Crystal  Symmetry  Case  Functional  Remark  Density of states within about 0.2 eV of the Fermi level [states/eV per atom]
RuMo$_2$Nb$_3$  #65  (010) slab, 13.5 Å slab  r²SCAN+SOC  doubtful  0.655